Simulation summary

CaBi2F8 (space group I4/mmm), (101) surface, 10.0 Å film | HSE | surface energy per unit area: 0.23 J/m²
Zn8SeTe7 (space group Pmm2) | SevenNet-0 (machine-learned potential) | formation energy from the elements: -0.51 eV/atom
Cs2MgBr2Cl2 (space group I4/mmm) | DFT-LDA | orientationally averaged effective hole mass (harmonic average): 1.503 m_0 | Hill shear modulus: 9.10 GPa | Young's modulus (Voigt–Reuss–Hill average): 24.41 GPa | C11: 47.25 GPa | C12: 19.53 GPa | C13: 12.70 GPa
AuCu3 (space group I4/mmm), (100) surface, 5.6 Å film | r²SCAN | work function Φ: 4.72 eV
ordered In0.5Al0.5As0.375Sb0.625 (space group Fmm2), neutral arsenic-on-aluminum antisite (next to 2 As and 2 Sb), pure-element reservoirs, 32-atom supercell | DFT-LDA (remark: doubtful: it includes the strain energy of another functional's geometry) | E_f: 1.64 eV
LaPd4Sn6 (space group I-42m) | r²SCAN | lattice parameter along the a axis: 7.049 Å | c: 10.06 Å | density: 8.485 g/cm3 | average nearest-neighbor distance: 2.705 Å | separation of the closest pair of atoms: 2.591 Å
TaSe2 (space group P-6m2), Bi substituting for Se (site 3 of 4), 1 in 24 | rVV10 | density of electronic states g(E) within roughly 0.4 eV on either side of the Fermi level: 0.713 states/eV per atom
Fe4Pd4Ni5, (100) film, about 9 Å thick (on the ordered crystal's own axes), with Co for the outermost Fe | HSE (remark: doubtful: the cells may be in different spin or electronic states, so their differences needn't come from the stated change) | density of electronic states g(E) within roughly 0.2 eV on either side of the Fermi level: 0.224 states/eV per atom | spin polarization near EF: -37.08 %
ordered Si0.5Sn0.5 (100) surface (space group Pmna), 6.3 Å film with H-terminated surfaces | r²SCAN | IP: 4.84 eV
AuIn2Sn2Sb (space group R-3m), (11-20) surface, 10.8 Å film | GGA-PBEsol (remark: doubtful) | density of electronic states g(E) within roughly 0.2 eV on either side of the Fermi level: 0.533 states/eV per atom
Mg3Au2In (101) surface (space group P4/mmm), 9.4 Å thick layer | HSE03+SOC (remark: doubtful: it includes the strain energy of another functional's geometry) | surface energy per unit area: 0.92 J/m²
MgIr4 (110) surface (space group I4/m), 4.3 Å thick layer | DFT-LDA (remark: doubtful: it includes the strain energy of another functional's geometry) | surface energy per unit area: 3.49 J/m²
Ta12OsRu3 (space group I4/mmm) | GGA-PBEsol | density of electronic states g(E) within roughly 0.4 eV on either side of the Fermi level: 0.548 states/eV per atom | mixing energy relative to Ta3Ru and Ta3Os in the P4/mmm structure: -0.663 meV atom⁻¹
Al4GaN3As2 (space group P1) | HSE | formation energy from the elements: -0.74 eV/atom
Ni3O4 (space group Cmmm), neutral O vacancy (5-fold site), 28-atom cell | r²SCAN | density of electronic states g(E) within roughly 0.4 eV on either side of the Fermi level: 0.277 states/eV per atom | spin polarization near EF: 10.30 % | total spin moment per cell: 15.66 μ_B | largest on-site spin moment: 1.691 μ_B
ordered TaW0.5Mo0.5N2 (space group P2/m), bismuth at the tantalum position (site 2 of 2), on 1 of 8 sublattice sites | r²SCAN | lattice parameter along the a axis: 5.001 Å | unit cell dimension b: 2.949 Å | c: 5.826 Å | average distance from the dopant site to its 6 nearest neighbors: 2.419 Å | atomic volume change ΔΩ/Ω0: 3.564 %
K2LaRuO6 (space group Fm-3m), neutral K vacancy, 30-atom cell | MS-PBEl | density of electronic states g(E) within roughly 0.4 eV on either side of the Fermi level: 0.453 states/eV per atom
Ga2Se2Te (space group I41md), arsenic at the selenium position, on 1 of 12 sublattice sites | HSE | substitution energy: 1.87 eV
ordered GaAs0.5Sb0.5 (100) surface (space group Pmn21), 6.2 Å thick layer | r²SCAN | electron affinity χ: 4.66 eV
HgGeSe (100) surface (space group Pmn21), 11.6 Å thick layer | r²SCAN | electron affinity χ: 4.09 eV
Ba4Pd3 (space group I-43d), neutral barium vacancy, 28 atoms per supercell | BEEF-vdW | density of electronic states g(E) within roughly 0.4 eV on either side of the Fermi level: 0.510 states/eV per atom
MgTeO4 (space group P2/c) | GGA-PBEsol | average volume per atom: 11.1 A^3/atom
Ta3W2Mo (space group P4/mmm) | GGA-PBEsol | average volume per atom: 16.4 A^3/atom
Cu5AgAl9 (space group C2) | EAM (force field) | incompressibility: 105 GPa
isoferroplatinum (FePt3), rhodium at the platinum position, on 1 of 24 sublattice sites | GGA-PBEsol (remark: not the ground state) | density of electronic states g(E) within roughly 0.4 eV on either side of the Fermi level: 1.095 states/eV per atom | spin polarization near EF: -37.76 % | total spin moment per cell: 33.53 μ_B | largest on-site spin moment: 3.244 μ_B
CsICl6 (space group R-3m) | GGA-PBEsol (remark: doubtful) | CBM effective mass: 0.71 m_0
Mg2Sn2GeO8 (100) surface (space group C2/m), 15.0 Å thick layer | HISS | calculated bandgap energy: 5.29 eV
Ta5Nb3C8 (space group R-3m), N substituting for C (site 1 of 4), 4.17% N | r²SCAN | density of electronic states g(E) within roughly 0.4 eV on either side of the Fermi level: 0.321 states/eV per atom
ordered Sc0.4In0.4Ga0.2N (space group Immm), titanium at the scandium position, on 1 of 6 sublattice sites | r2SCAN+rVV10 | substitution energy: 1.30 eV
Sb2AsTeS (space group C2/m) | PET-OMat-S (machine-learned potential) (remark: doubtful: it includes the strain energy of another functional's geometry) | mixing energy relative to Sb2AsS2 and Sb2AsTe2 in the C2/m structure: 0.851 meV atom⁻¹
In4Sb3Se (space group I-42m) | r²SCAN | lattice parameter along the a axis: 6.570 Å | c: 13.01 Å
ordered Sr2Si0.25Ge0.75O4 (space group P1) | GGA-PBEsol | mixing energy relative to Sr2SiO4 and Sr2GeO4 in the P21/c structure: 2.733 meV atom⁻¹